{"compound": "Cr2MoIr6Zn3", "space_group": "Cmmm, orthorhombic", "method": "optB86b-vdW", "remark": "doubtful: it includes the strain energy of another functional's geometry", "formation energy referenced to the P4/mmm phases of MoIr2Zn and CrIr2Zn [meV per atom]": 6.433}